Compound	System	Functional	Remark	Shift of the electron barrier (doped less clean) [eV]
Sn-doped ScSi(010)/Si(001) interface (Sn on Si site)	impurity sheet density 1.69×10¹⁴ cm⁻²	hybrid DFT (HSE06)	the Fermi level reaches a band edge; an idealized interface; the same calculation in r2SCAN failed its lab check	0.01
antimony replacing silicon at the interface between PtSi(001) and Si(001)	impurity sheet density 0.84×10¹⁴ cm⁻²	DFT (r2SCAN)	the Fermi level reaches a band edge; an idealized interface; this method failed its lab check	-0.16
Ge in place of Si at the interface of NiSi(212) on Si(001)	0.56×10¹⁴ per cm²	DFT (r2SCAN)	an idealized interface; this method failed its lab check	0.00
interstitial hydrogen segregated at the NiGe(101)/Ge(111) interface	impurity sheet density 1.79×10¹⁴ cm⁻²	DFT (r2SCAN)	the Fermi level reaches a band edge; an idealized interface; this method failed its lab check	0.11